[r2SCAN+rVV10] mitrofanovite Pt3Te4, dilute limit of Fe doping (remark: it replaces Pt): solution energy at the solubility limit = 1.23 eV, solute relaxation volume = -0.8 Å³ per solute atom, magnetic moment of the solute atom = 3.0 μB
[DFT-r2SCAN] D022 titanium trialuminide (space group I4/mmm, tetragonal), dilute limit of Zr doping (remark: it replaces Ti): solution energy at the solubility limit = 0.30 eV, solute relaxation volume = 7.5 Å³ per solute atom
[DFT-r2SCAN] cubic LiMg2Ga (space group Fm-3m, cubic), dilute limit of Cu doping (remark: it replaces Ga): solution energy at the solubility limit = -0.11 eV, solute relaxation volume = -6.7 Å³ per solute atom, vacancy–solute binding energy at the most strongly binding neighbor site = -0.06 eV
[DFT-r2SCAN] tetragonal BaIn4 (space group I4/mmm, tetragonal), dilute limit of Mo doping (remark: it replaces In): solution energy at the solubility limit = 2.18 eV, solute relaxation volume = -11.3 Å³ per solute atom, magnetic moment of the solute atom = 2.3 μB